Computed values

Compound, Space group, Case, Functional, Average volume per atom [Å^3/atom]
IrRh2, "P-3m1, no. 164", -1.6% (0001) biaxial strain, GGA-PBE, 14